an In vacancy in the interface region of Al₂O₃ on In-terminated InP(001) (9.4 Å into the InP from interface 2, the lower cation-terminated (001) face of InP against Al2O3, at a site bonded to 4 P) was studied in HSE06 (remark: one site in one model; a metastable level; the defect moves or rebonds away from this site; this method missed its lab check; includes rebonding), where its ε_vert(0→+1) − E_VBM(InP) equals 0.88 eV, its lattice relaxation energy following the vertical 0 → +1 transition equals 0.35 eV and its mass-weighted distortion ΔQ (+1/0) equals 26.5 amu^½ Å.